Computed values

MACE-MPA-0 (machine-learned potential) gives trigonal Cd₃Hg₂ZnS₆ [P3m1] an energy of formation of -0.49 eV/atom.
PET-OMat-S (machine-learned potential) gives Hf3V3GeSi2 [P-62m] an energy of formation of -0.59 eV/atom.
PET-OMAD-S (machine-learned potential) predicts that tetragonal Sc₂TiNbGe₂ [P4̄m2] has an energy of formation of -0.75 eV/atom.
PBEsol gives HgCd2SSe2 [Imm2] an energy of formation of -0.45 eV/atom.